Simulation summary

crystal; symmetry; system; functional; remark; surface energy γ [J/m²]
ScZrTc4; P63mc; (21-30) surface; r2SCAN meta-GGA; -; 2.5
full-Heusler Ru2MnGe(111) surface; -; -; r2SCAN meta-GGA; -; 2.7
tetragonal Cu4Mn13Al11Te32(001) surface; P-4, #81; -; r2SCAN meta-GGA; -; 0.5
La6Ni6P16S; R3m; (01-12) surface, no spin; r2SCAN meta-GGA; -; 1.1
orthorhombic ZnSb2(301) surface; Pna21, #33; -; r²SCAN+rVV10; may be polar; 0.6
tetragonal BaAg2Sn2(101) surface; I4/mmm, #139; -; r2SCAN meta-GGA; -; 0.7
tetragonal Na4Li3Se(001) surface; P4/nmm, #129; -; r2SCAN meta-GGA; -; 0.2
B20 MnSi(100) surface; P213, #198; -; r2SCAN meta-GGA; -; 1.9
Pb3MoO6; Cmc21; (100) surface; r2SCAN meta-GGA; -; 0.2
rhombohedral Bi2CoFeO6(10-14) surface; R3, #146; -; r2SCAN meta-GGA; -; 1.1
rhombohedral Y2MnCo3(10-11) surface; R-3m, #166; -; r2SCAN meta-GGA; -; 1.5
orthorhombic Pt5Ga3(110) surface; Cmmm, #65; -; r2SCAN meta-GGA; -; 1.2
orthorhombic Y4Pt4O13(101) surface; Imm2, #44; -; r2SCAN meta-GGA; may be polar; 1.6
Ag2Be17S18; P-421m; (001) surface; r2SCAN meta-GGA; may be polar; 0.6
rhombohedral Ag3Au3Ge10P12(10-10) surface; R3m, #160; -; r²SCAN+rVV10; -; 0.8
monoclinic Rb2BaHf4Ge3O16(001) surface; Cm, #8; -; r2SCAN meta-GGA; -; 0.8
triclinic Sr2HgTaO6(1-12) surface; P-1, #2; -; r²SCAN+D3; -; 1.0
rhombohedral ordered Ba0.5Sr0.5TiO3(11-26) surface; R3m, #160; -; r²SCAN+rVV10; -; 1.7
cubic HfPdGe(100) surface; F-43m, #216; -; r2SCAN meta-GGA; may be polar; 2.0
rhombohedral Cu3H2(01-18) surface; R-3c, #167; -; r2SCAN meta-GGA; -; 0.0
orthorhombic GeSeS(011) surface; I212121, #24; -; r2SCAN meta-GGA; -; 0.5
tetragonal Ba4BiNSe(001) surface; I4mm, #107; -; r2SCAN meta-GGA; -; 0.3
orthorhombic ZnAlNOF6(010) surface; Imma, #74; -; r²SCAN+rVV10; perhaps lowered by a distortion; 0.4
HfZrPt2Ge2; P-4m2; (201) surface; r2SCAN meta-GGA; may be polar; 2.0
rhombohedral CrB2(01-12) surface; R-3m, #166; -; r2SCAN meta-GGA; -; 2.8
monoclinic Pt2Hf3O10(201) surface; C2/m, #12; -; r2SCAN meta-GGA; -; 1.3
rhombohedral MgSiF6(01-12) surface; R-3, #148; -; r2SCAN meta-GGA; -; 0.5
hexagonal Hf3CuBe2Ge3(21-31) surface; P-62m, #189; -; r2SCAN meta-GGA; -; 1.9
hexagonal LiSrPO4(0001) surface; P63, #173; -; r2SCAN meta-GGA; perhaps lowered by a distortion; 0.9
tetragonal Be2GeS4(121) surface; I-4, #82; -; r2SCAN meta-GGA; may be polar; 0.8
cubic Ba4Pd6Sb17(211) surface; I-43m, #217; -; r2SCAN meta-GGA; -; 0.1
Na2SO3; P-3; (01-11) surface; r²SCAN+rVV10; -; 0.6